Relaxed structures from a DFT study of the reaction SiHMe3 → SiMe3* + H* (dissociative adsorption) on bare Al(111)

They can include metastable forms and reference structures, such as a clean host or a free molecule. Learned potentials proposed many of the starting structures, and made any amorphous part.

A slab (Al64C3H10Si), relaxed in r2SCAN+rVV10 with the first 32 atoms held:
78
Lattice="11.281 0 0 -5.6405 9.7696 0 0 0 25" pbc="T T F"
Al 0 1.628 6
Al 2.82 1.628 6
Al 5.641 1.628 6
Al 8.461 1.628 6
Al -1.41 4.071 6
Al 1.41 4.071 6
Al 4.23 4.071 6
Al 7.051 4.071 6
Al -2.82 6.513 6
Al 0 6.513 6
Al 2.82 6.513 6
Al 5.641 6.513 6
Al -4.23 8.956 6
Al -1.41 8.956 6
Al 1.41 8.956 6
Al 4.23 8.956 6
Al 1.41 0.814 8.303
Al 4.23 0.814 8.303
Al 7.051 0.814 8.303
Al 9.871 0.814 8.303
Al 0 3.257 8.303
Al 2.82 3.257 8.303
Al 5.64 3.257 8.303
Al 8.461 3.257 8.303
Al -1.41 5.699 8.303
Al 1.41 5.699 8.303
Al 4.23 5.699 8.303
Al 7.051 5.699 8.303
Al -2.82 8.141 8.303
Al 0 8.141 8.303
Al 2.82 8.141 8.303
Al 5.641 8.141 8.303
Al 2.82 0.001 10.574
Al 1.411 2.441 10.573
Al 4.229 2.442 10.571
Al 7.055 2.447 10.586
Al 9.867 2.446 10.59
Al -2.82 4.885 10.595
Al -0.006 4.887 10.587
Al 2.821 4.891 10.583
Al 5.646 4.887 10.589
Al -1.412 7.322 10.59
Al 1.412 7.328 10.591
Al 4.229 7.329 10.591
Al 7.052 7.322 10.59
Al 0.005 9.765 10.583
Al 2.82 9.768 10.591
Al 5.635 9.766 10.585
Al -0.006 1.626 12.888
Al 2.821 1.629 12.911
Al 5.647 1.627 12.876
Al 8.46 1.628 12.909
Al -1.412 4.071 12.912
Al 1.408 4.077 12.878
Al 4.233 4.077 12.883
Al 7.052 4.071 12.911
Al -2.821 6.51 12.913
Al 0.001 6.512 12.91
Al 2.82 6.516 12.912
Al 5.64 6.513 12.911
Al -1.406 8.949 12.887
Al -4.235 8.95 12.888
Al 1.412 8.954 12.913
Al 4.227 8.954 12.914
H 2.788 1.581 14.936
H 5.254 2.63 16.278
H 2.591 4.216 16.329
Si 2.938 1.768 16.438
H 5.248 0.874 16.457
H 1.056 3.374 16.561
C 4.768 1.796 16.791
H 1.026 0.277 16.933
C 2.109 3.385 16.851
H -3.104 9.136 16.873
C 2.083 0.302 17.208
H 4.955 1.905 17.862
H 2.161 3.588 17.924
H 2.148 0.337 18.298

A slab (Al64C3H10Si), relaxed in r2SCAN+rVV10 with the first 32 atoms held:
78
Lattice="11.281 0 0 -5.6405 9.7696 0 0 0 25" pbc="T T F"
Al 0 1.628 6
Al 2.82 1.628 6
Al 5.641 1.628 6
Al 8.461 1.628 6
Al -1.41 4.071 6
Al 1.41 4.071 6
Al 4.23 4.071 6
Al 7.051 4.071 6
Al -2.82 6.513 6
Al 0 6.513 6
Al 2.82 6.513 6
Al 5.641 6.513 6
Al -4.23 8.956 6
Al -1.41 8.956 6
Al 1.41 8.956 6
Al 4.23 8.956 6
Al 1.41 0.814 8.303
Al 4.23 0.814 8.303
Al 7.051 0.814 8.303
Al 9.871 0.814 8.303
Al 0 3.257 8.303
Al 2.82 3.257 8.303
Al 5.64 3.257 8.303
Al 8.461 3.257 8.303
Al -1.41 5.699 8.303
Al 1.41 5.699 8.303
Al 4.23 5.699 8.303
Al 7.051 5.699 8.303
Al -2.82 8.141 8.303
Al 0 8.141 8.303
Al 2.82 8.141 8.303
Al 5.641 8.141 8.303
Al 2.821 0.001 10.573
Al 1.411 2.441 10.571
Al 4.23 2.441 10.577
Al 7.054 2.445 10.588
Al 9.867 2.446 10.587
Al -2.82 4.885 10.594
Al -0.007 4.886 10.586
Al 2.822 4.891 10.583
Al 5.645 4.886 10.59
Al -1.412 7.322 10.59
Al 1.411 7.328 10.59
Al 4.23 7.329 10.591
Al 7.052 7.321 10.587
Al 0.005 9.767 10.585
Al 2.821 9.768 10.589
Al 5.635 9.766 10.582
Al -0.006 1.626 12.882
Al 2.82 1.628 12.916
Al 5.646 1.624 12.888
Al 8.461 1.627 12.902
Al -1.412 4.069 12.913
Al 1.407 4.077 12.876
Al 4.232 4.078 12.888
Al 7.052 4.069 12.908
Al -2.823 6.51 12.914
Al 0 6.512 12.908
Al 2.819 6.518 12.911
Al 5.638 6.513 12.91
Al -1.407 8.949 12.888
Al -4.235 8.95 12.881
Al 1.411 8.955 12.911
Al 4.227 8.955 12.917
H 2.835 1.592 14.966
H 2.409 4.286 16.238
H 5.158 2.852 16.358
H 0.915 3.359 16.404
Si 2.89 1.864 16.461
H 5.241 1.112 16.648
C 1.946 3.443 16.757
H 1.057 0.268 16.926
C 4.694 2.023 16.898
H -3.013 9.242 17.054
C 2.084 0.394 17.275
H 1.917 3.681 17.824
H 4.822 2.209 17.968
H 2.057 0.516 18.361

A slab (Al64C3H10Si), relaxed in r2SCAN+rVV10 with the first 32 atoms held:
78
Lattice="11.281 0 0 -5.6405 9.7696 0 0 0 25" pbc="T T F"
Al 0 1.628 6
Al 2.82 1.628 6
Al 5.64 1.628 6
Al 8.461 1.628 6
Al -1.41 4.071 6
Al 1.41 4.071 6
Al 4.23 4.071 6
Al 7.051 4.071 6
Al -2.82 6.513 6
Al 0 6.513 6
Al 2.82 6.513 6
Al 5.64 6.513 6
Al -4.23 8.956 6
Al -1.41 8.956 6
Al 1.41 8.956 6
Al 4.23 8.956 6
Al 1.41 0.814 8.303
Al 4.23 0.814 8.303
Al 7.051 0.814 8.303
Al 9.871 0.814 8.303
Al 0 3.257 8.303
Al 2.82 3.257 8.303
Al 5.64 3.257 8.303
Al 8.461 3.257 8.303
Al -1.41 5.699 8.303
Al 1.41 5.699 8.303
Al 4.23 5.699 8.303
Al 7.051 5.699 8.303
Al -2.82 8.141 8.303
Al 0 8.141 8.303
Al 2.82 8.141 8.303
Al 5.64 8.141 8.303
Al 2.82 0.001 10.575
Al 1.412 2.442 10.573
Al 4.229 2.441 10.572
Al 7.054 2.446 10.589
Al 9.866 2.446 10.586
Al -2.82 4.885 10.594
Al -0.006 4.888 10.589
Al 2.819 4.891 10.583
Al 5.647 4.887 10.586
Al -1.412 7.323 10.59
Al 1.411 7.329 10.59
Al 4.229 7.328 10.59
Al 7.052 7.322 10.59
Al 0.005 9.767 10.585
Al 2.82 9.768 10.59
Al 5.635 9.766 10.583
Al -0.007 1.626 12.879
Al 2.819 1.631 12.913
Al 5.646 1.629 12.886
Al 8.461 1.627 12.909
Al -1.412 4.071 12.91
Al 1.407 4.079 12.883
Al 4.234 4.079 12.875
Al 7.053 4.071 12.912
Al -2.82 6.511 12.912
Al 0 6.514 12.91
Al 2.82 6.517 12.91
Al 5.641 6.514 12.908
Al -4.235 8.952 12.887
Al -1.406 8.953 12.891
Al 1.413 8.954 12.912
Al 4.228 8.954 12.912
H 2.853 1.557 14.973
H 0.459 2.852 16.232
H 3.197 4.282 16.198
H 0.358 1.117 16.542
Si 2.719 1.867 16.456
H 4.687 3.373 16.462
C 0.896 2.031 16.806
C 3.64 3.457 16.762
H 4.536 0.299 17.067
H -2.672 9.259 17.103
C 3.487 0.419 17.345
H 3.613 3.724 17.822
H 0.72 2.231 17.866
H 3.439 0.558 18.428

A slab (Al64C3H10Si), relaxed in r2SCAN+rVV10 with the first 32 atoms held:
78
Lattice="11.281 0 0 -5.6405 9.7696 0 0 0 25" pbc="T T F"
Al 0 1.628 6
Al 2.82 1.628 6
Al 5.641 1.628 6
Al 8.461 1.628 6
Al -1.41 4.071 6
Al 1.41 4.071 6
Al 4.23 4.071 6
Al 7.051 4.071 6
Al -2.82 6.513 6
Al 0 6.513 6
Al 2.82 6.513 6
Al 5.641 6.513 6
Al -4.23 8.956 6
Al -1.41 8.956 6
Al 1.41 8.956 6
Al 4.23 8.956 6
Al 1.41 0.814 8.303
Al 4.23 0.814 8.303
Al 7.051 0.814 8.303
Al 9.871 0.814 8.303
Al 0 3.257 8.303
Al 2.82 3.257 8.303
Al 5.64 3.257 8.303
Al 8.461 3.257 8.303
Al -1.41 5.699 8.303
Al 1.41 5.699 8.303
Al 4.23 5.699 8.303
Al 7.051 5.699 8.303
Al -2.82 8.141 8.303
Al 0 8.141 8.303
Al 2.82 8.141 8.303
Al 5.641 8.141 8.303
Al 0.007 0 10.569
Al 2.814 0.025 10.608
Al 5.64 0.002 10.558
Al 8.463 0.002 10.577
Al -1.409 2.446 10.57
Al 4.209 2.43 10.603
Al 7.053 2.447 10.579
Al -2.821 4.889 10.578
Al 0.023 4.866 10.61
Al 2.798 4.869 10.595
Al 5.645 4.889 10.578
Al -4.228 7.324 10.58
Al -1.418 7.32 10.572
Al 1.41 7.327 10.563
Al 4.237 7.325 10.578
Al 1.436 2.459 10.66
Al -1.396 8.94 12.84
Al -0.028 1.614 12.859
Al 5.66 1.621 12.862
Al 8.454 1.625 12.889
Al -1.439 4.069 12.868
Al 4.241 4.075 12.854
Al 7.05 4.073 12.888
Al -2.828 6.511 12.889
Al -0.006 6.533 12.859
Al 2.824 6.535 12.859
Al 5.642 6.513 12.893
Al -4.242 8.935 12.868
Al 1.414 8.96 12.875
Al 4.226 8.954 12.883
Al 2.839 1.591 13.144
Al 1.395 4.092 13.158
H 1.341 4.177 14.772
Si 2.922 1.437 15.68
H -2.336 8.734 15.92
H -0.797 9.606 15.923
H 4.892 2.931 16.05
H 0.636 0.511 16.077
H 0.614 2.281 16.138
H 3.38 3.848 16.148
C -1.836 9.644 16.261
C 1.188 1.394 16.41
C 3.858 2.9 16.403
H -1.828 9.627 17.357
H 1.254 1.353 17.503
H 3.881 2.814 17.494

A slab (Al64C3H10Si), relaxed in r2SCAN+rVV10 with the first 32 atoms held:
78
Lattice="11.281 0 0 -5.6405 9.7696 0 0 0 25" pbc="T T F"
Al 0 1.628 6
Al 2.82 1.628 6
Al 5.641 1.628 6
Al 8.461 1.628 6
Al -1.41 4.071 6
Al 1.41 4.071 6
Al 4.23 4.071 6
Al 7.051 4.071 6
Al -2.82 6.513 6
Al 0 6.513 6
Al 2.82 6.513 6
Al 5.641 6.513 6
Al -4.23 8.956 6
Al -1.41 8.956 6
Al 1.41 8.956 6
Al 4.23 8.956 6
Al 1.41 0.814 8.303
Al 4.23 0.814 8.303
Al 7.051 0.814 8.303
Al 9.871 0.814 8.303
Al 0 3.257 8.303
Al 2.82 3.257 8.303
Al 5.64 3.257 8.303
Al 8.461 3.257 8.303
Al -1.41 5.699 8.303
Al 1.41 5.699 8.303
Al 4.23 5.699 8.303
Al 7.051 5.699 8.303
Al -2.82 8.141 8.303
Al 0 8.141 8.303
Al 2.82 8.141 8.303
Al 5.641 8.141 8.303
Al 0 0.005 10.573
Al 2.82 0.031 10.61
Al 5.64 0.004 10.573
Al 8.461 0.004 10.585
Al 1.439 2.436 10.631
Al 4.201 2.437 10.63
Al -1.41 2.453 10.584
Al 7.05 2.454 10.584
Al -2.82 4.89 10.581
Al -0.015 4.894 10.568
Al 2.82 4.881 10.603
Al 5.656 4.895 10.567
Al -4.228 7.335 10.579
Al -1.412 7.334 10.579
Al 1.411 7.327 10.583
Al 4.23 7.328 10.582
Al 0 1.636 12.871
Al 5.64 1.635 12.87
Al 8.461 1.633 12.901
Al -1.424 4.077 12.897
Al 1.355 4.114 12.869
Al 4.288 4.114 12.869
Al 7.065 4.078 12.896
Al -2.819 6.5 12.893
Al -0.002 6.519 12.906
Al 2.822 6.536 12.885
Al 5.645 6.519 12.903
Al -4.253 8.916 12.861
Al -1.386 8.915 12.858
Al 1.412 8.962 12.906
Al 4.232 8.962 12.904
Al 2.824 1.517 13.2
H 2.824 3.465 13.758
Si 2.806 1.37 15.723
H 5.256 1.699 16.131
H 0.365 1.773 16.127
H 1.251 3.3 16.108
H 4.419 3.253 16.109
H -3.753 8.828 16.057
H -1.988 8.8 16.053
C 4.338 2.211 16.43
C 1.299 2.256 16.428
C -2.861 9.372 16.377
H 1.346 2.243 17.522
H 4.291 2.203 17.525
H -2.858 9.395 17.472

A slab (Al64C3H10Si), relaxed in r2SCAN+rVV10 with the first 32 atoms held:
78
Lattice="11.281 0 0 -5.6405 9.7696 0 0 0 25" pbc="T T F"
Al 0 1.628 6
Al 2.82 1.628 6
Al 5.641 1.628 6
Al 8.461 1.628 6
Al -1.41 4.071 6
Al 1.41 4.071 6
Al 4.23 4.071 6
Al 7.051 4.071 6
Al -2.82 6.513 6
Al 0 6.513 6
Al 2.82 6.513 6
Al 5.641 6.513 6
Al -4.23 8.956 6
Al -1.41 8.956 6
Al 1.41 8.956 6
Al 4.23 8.956 6
Al 1.41 0.814 8.303
Al 4.23 0.814 8.303
Al 7.051 0.814 8.303
Al 9.871 0.814 8.303
Al 0 3.257 8.303
Al 2.82 3.257 8.303
Al 5.64 3.257 8.303
Al 8.461 3.257 8.303
Al -1.41 5.699 8.303
Al 1.41 5.699 8.303
Al 4.23 5.699 8.303
Al 7.051 5.699 8.303
Al -2.82 8.141 8.303
Al 0 8.141 8.303
Al 2.82 8.141 8.303
Al 5.641 8.141 8.303
Al 2.829 0.027 10.63
Al 5.636 0.003 10.605
Al 8.46 -0.001 10.583
Al -1.403 2.442 10.575
Al 1.439 2.426 10.613
Al 4.212 2.42 10.631
Al 7.067 2.451 10.57
Al -2.817 4.884 10.581
Al 0.005 4.879 10.581
Al 2.822 4.881 10.573
Al 5.65 4.879 10.584
Al -4.222 7.323 10.586
Al -1.409 7.309 10.566
Al 1.41 7.328 10.582
Al 4.234 7.325 10.586
Al -5.638 9.768 10.57
Al -0.055 1.632 12.851
Al 8.462 1.63 12.904
Al 5.702 1.657 12.874
Al -1.426 4.081 12.893
Al 1.385 4.114 12.868
Al 4.236 4.068 12.869
Al 7.062 4.081 12.897
Al -2.828 6.499 12.897
Al -0.001 6.511 12.904
Al 2.822 6.511 12.904
Al 5.642 6.511 12.903
Al -1.406 8.886 12.869
Al 1.428 8.945 12.885
Al -4.23 8.956 12.873
Al 4.232 8.953 12.906
Al 2.721 1.68 13.196
H 4.408 0.713 13.747
Si 2.571 1.728 15.719
H 0.111 1.376 16.039
H 0.491 3.101 16.015
H 4.779 2.845 16.103
H 3.472 4.032 16.095
H -3.237 9.027 16.112
H -1.552 9.552 16.154
C 3.07 0.059 16.438
C 0.843 2.124 16.355
C 3.747 3.024 16.417
H 3.031 0.106 17.531
H 0.855 2.135 17.45
H 3.721 3.002 17.512

A slab (Al64C3H10Si), relaxed in r2SCAN+rVV10 with the first 32 atoms held:
78
Lattice="11.281 0 0 -5.6405 9.7696 0 0 0 25" pbc="T T F"
Al 0 1.628 6
Al 2.82 1.628 6
Al 5.64 1.628 6
Al 8.461 1.628 6
Al -1.41 4.071 6
Al 1.41 4.071 6
Al 4.23 4.071 6
Al 7.051 4.071 6
Al -2.82 6.513 6
Al 0 6.513 6
Al 2.82 6.513 6
Al 5.64 6.513 6
Al -4.23 8.956 6
Al -1.41 8.956 6
Al 1.41 8.956 6
Al 4.23 8.956 6
Al 1.41 0.814 8.303
Al 4.23 0.814 8.303
Al 7.051 0.814 8.303
Al 9.871 0.814 8.303
Al 0 3.257 8.303
Al 2.82 3.257 8.303
Al 5.64 3.257 8.303
Al 8.461 3.257 8.303
Al -1.41 5.699 8.303
Al 1.41 5.699 8.303
Al 4.23 5.699 8.303
Al 7.051 5.699 8.303
Al -2.82 8.141 8.303
Al 0 8.141 8.303
Al 2.82 8.141 8.303
Al 5.64 8.141 8.303
Al 0.007 0.001 10.569
Al 2.814 0.025 10.609
Al 5.64 0.002 10.559
Al 8.462 0.002 10.577
Al -1.41 2.446 10.57
Al 4.209 2.43 10.603
Al 7.052 2.447 10.578
Al -2.821 4.889 10.578
Al 0.022 4.866 10.611
Al 2.798 4.869 10.596
Al 5.644 4.889 10.578
Al -4.228 7.325 10.58
Al -1.417 7.32 10.572
Al 1.41 7.327 10.563
Al 4.236 7.326 10.578
Al 1.435 2.459 10.66
Al -1.397 8.939 12.843
Al -0.028 1.615 12.859
Al 5.66 1.621 12.863
Al 8.454 1.625 12.888
Al -1.438 4.069 12.866
Al 4.24 4.076 12.854
Al 7.05 4.072 12.889
Al -2.828 6.51 12.889
Al -0.006 6.532 12.859
Al 2.823 6.535 12.859
Al 5.642 6.514 12.893
Al -4.243 8.935 12.868
Al 1.413 8.96 12.875
Al 4.226 8.954 12.884
Al 2.838 1.592 13.143
Al 1.395 4.092 13.161
H 1.341 4.181 14.775
Si 2.924 1.435 15.678
H -2.338 8.732 15.922
H -0.797 9.601 15.923
H 0.637 0.513 16.071
H 0.617 2.283 16.133
H 4.898 2.922 16.055
H 3.39 3.847 16.139
C -1.836 9.642 16.261
C 1.19 1.394 16.405
C 3.862 2.898 16.401
H -1.828 9.628 17.357
H 1.255 1.354 17.498
H 3.877 2.815 17.493
